Calculated properties

HSE06 predicts that tetragonal Ag₂CuPSe₄ (I-4) has a theoretical minimum direct energy gap of 1.461 eV.

rVV10 gives IO2F (Cc) a theoretical minimum direct energy gap of 2.582 eV.